First-principles data

[r²SCAN] Sc5O7 [C2/m, No. 12], (20-3) facet: surface energy γ = 1.27 J/m²
[r²SCAN] hcp Fe [P63/mmc], no spin: ρ_calc = 9.40 g/cm^3, cohesive energy (E_coh) = 4.01 eV/atom, total DOS at the Fermi energy = 1.136 per eV per atom; vs measured: Fe (Im-3m): density = 7870 kg/m³ (at STP), cohesive energy = 418 kJ/mol (atomisation enthalpy)
[r²SCAN] TaW [Pm-3m, No. 221]: bulk modulus B_0 = 258 GPa
[r2SCAN+rVV10] AsCl3 [P212121], (010) surface: surface energy γ = 0.11 J/m²